Formula & System & Method & Remark & Result \\
\hline
2×1-reconstructed Si$_{0.5}$Ge$_{0.5}$(100) surface, one Cl per dimer atom & etch step (*Ge)(*GeCl)(*Si)SiCl + Cl2(g) → (*Ge)(*Si)SiCl2 + *GeCl2 (Cl2 breaking the Si-Ge dimer bond), 1.22 nm² cell & HSE06-D3(BJ)//r2SCAN+rVV10 & not checked against measurements; one random arrangement of the alloy & adsorption energy before reaction (negative if bound) -0.21 eV; reaction energy (from the separated reactants to the product) -1.64 eV; reaction energy (from the separated reactants to the product, at the best site found) -1.73 eV \\
TMS-capped α-cristobalite SiO$_{2}$(101) (2.4 OTMS/nm², 2.4 OH/nm²) & etch step (*O)Si(CH3)3 + H2O(g) → *OH + Si(CH3)3(OH)(g) (H2O breaking the last Si-O back bond), 1.63 nm² cell & ωB97M-V//r2SCAN+rVV10 with a CCSD(T) cluster correction & not checked against measurements & adsorption energy before reaction (negative if bound) -0.74 eV; reaction energy (from the separated reactants to the separated products) 0.26 eV; reaction energy (from the separated reactants to the adsorbed products, before desorption) -0.59 eV; desorption energy of the gaseous product 0.85 eV \\
Si(100)-(2×1):H with one H on each dimer atom & etch step (*Si)2(*SiH)SiH + H2O(g) → (*Si)(*SiH)SiH(OH) + *SiH (H2O breaking the Si-Si back bond), 1.18 nm² cell & RPBE//r2SCAN+rVV10 & not checked against measurements & adsorption energy before reaction (negative if bound) 0.11 eV; reaction energy (from the separated reactants to the product) 0.40 eV \\
H-terminated Ge(110) & reaction Si2H6(g) + H* → SiH3* + SiH4(g) (exchange with a surface group; the molecule's Si atom gives one of its own H atoms to the leaving group, and takes the surface's) at a surface Ge atom, 1.36 nm² cell & HSE06-D3(BJ)//r2SCAN+rVV10 & not checked against measurements & adsorption energy before reaction (negative if bound) -0.36 eV; reaction energy (from the separated reactants to the separated products) -0.44 eV; reaction energy (from the separated reactants to the adsorbed products, before desorption) -0.67 eV; desorption energy of the gaseous product 0.22 eV \\
clean AlN(0001)-2×2 with Al adatoms & reaction N2H4(g) → N2H3* + H* (dissociative adsorption; N2H3 goes to the Al rest atom and H to the Al adatom) at an adatom and the nearest rest atom (bare Al and bare Al), 1.00 nm² cell & rev-vdW-DF2//r2SCAN+rVV10 & not checked against measurements & adsorption energy before reaction (negative if bound) -1.90 eV; reaction energy (from the separated reactants to the product) -2.41 eV \\
H-passivated Si(001)-2×1, except at the reaction site, with a single Sn atom in the closest non-bonded top-layer site of the same type & reaction Si2H6(g) → SiH3* + SiH3* (dissociative adsorption) at the two atoms of one dimer (bare Si and bare Si), 2.36 nm² cell & rev-vdW-DF2//r2SCAN+rVV10 & not checked against measurements & adsorption energy before reaction (negative if bound) -0.43 eV; reaction energy (from the separated reactants to the product) -2.49 eV \\
otherwise hydrogen-terminated silicon (001)-(2×1) with one antimony atom just below the adsorption site & reaction Si2H6(g) → SiH3* + SiH3* (dissociative adsorption) at the two atoms of one dimer (bare Si and bare Si), 2.36 nm² cell & r2SCAN+rVV10 & not checked against measurements & adsorption energy before reaction (negative if bound) -0.41 eV; reaction energy (from the separated reactants to the product) -1.72 eV \\
clean Si(001)-2x1 & reaction SiH4(g) → SiH3* + H* (dissociative adsorption; SiH3 goes to the C atom and H to the Si atom) at the two atoms of one dimer (bare Si and bare C), 2.36 nm² cell & HSE06-D3(BJ)//r2SCAN+rVV10 & not checked against measurements & adsorption energy before reaction (negative if bound) -0.43 eV; reaction energy (from the separated reactants to the product) -2.41 eV \\
hydroxylated rutile SnO2(110), with 4.7 terminal OH and 4.7 bridging OH per nm² & reaction O-H* + InEt3 → O-InEt2* + C2H6 (first ligand exchange), 1.29 nm² cell & RPBE//r2SCAN+rVV10 & not checked against measurements; other bonds change too; sensitive to the slab's thickness & adsorption energy before reaction (negative if bound) 0.71 eV; reaction energy (from the separated reactants to the separated products) -1.08 eV; reaction energy (from the separated reactants to the adsorbed products, before desorption) -0.88 eV; desorption energy of the gaseous product -0.20 eV \\
hydroxylated monoclinic ZrO2(-111), with 4.5 bridging OH per nm² & reaction O-H* + HfCl4 → O-HfCl3* + HCl (first ligand exchange), 1.33 nm² cell & rev-vdW-DF2//r2SCAN+rVV10 & not checked against measurements; a more strongly bound state lies off this path & adsorption energy before reaction (negative if bound) -2.70 eV \\
MgCl2(10-14) & ligand transfer Cl* + HCOOH → HCOO* + HCl, which hands HCOO to a top Mg atom (originally bonded to 5 Cl), 1.56 nm² cell & HSE06-D3(BJ)//r2SCAN+rVV10 & not checked against measurements & adsorption energy before reaction (negative if bound) -1.03 eV; reaction energy (from the separated reactants to the separated products) 0.07 eV; reaction energy (from the separated reactants to the adsorbed products, before desorption) -0.25 eV; desorption energy of the gaseous product 0.32 eV; reaction energy (from the separated reactants to the separated products, in the surface's lowest form found) -0.07 eV \\
pristine monoclinic HfO$_{2}$(001) & etch step SOCl2(g) → Cl (on 2 Hf) + SOCl (on 2 Hf and 1 O) (SOCl2 breaking its S-Cl bond), 1.06 nm² cell & r2SCAN+rVV10 & not checked against measurements; the surface is metastable, as it has a lower form & adsorption energy before reaction (negative if bound) -1.48 eV; reaction energy (from the separated reactants to the product) -3.38 eV \\
bare β-Si3N4(0001) & etch step CF3I(g) → CF2 (on 1 N) + F (on 1 Si) + I (on 1 Si) (CF3I breaking its C-I bond), 1.50 nm² cell & rev-vdW-DF2//r2SCAN+rVV10 & not checked against measurements; the surface is metastable, as it has a lower form & adsorption energy before reaction (negative if bound) -1.20 eV; reaction energy (from the separated reactants to the product) -4.73 eV \\
clean GaN(000-1)-2×2 with Ga adatoms & reaction Ga(CH3)3(g) → Ga(CH3)2* + CH3* (dissociative adsorption; Ga(CH3)2 goes to the N rest atom and CH3 to the Ga adatom) at an adatom and the nearest rest atom (bare Ga and bare N), 1.05 nm² cell & r2SCAN+rVV10 & not checked against measurements & adsorption energy before reaction (negative if bound) -2.26 eV; reaction energy (from the separated reactants to the product) -3.50 eV \\
hydroxylated hexagonal La$_{2}$O$_{3}$(0001) (10.0 OH nm⁻²) & reaction O-H* + ZrCp(NMe2)3 → O-Zr(C5H5)(NMe2)2* + HNMe2 (first ligand exchange), 1.20 nm² cell & ωB97M-V//r2SCAN+rVV10 & not checked against measurements & adsorption energy before reaction (negative if bound) -1.42 eV; reaction energy (from the separated reactants to the separated products) -1.39 eV; reaction energy (from the separated reactants to the separated products, at the best site found) -2.00 eV; reaction energy (from the separated reactants to the adsorbed products, before desorption) -1.95 eV; desorption energy of the gaseous product 0.56 eV \\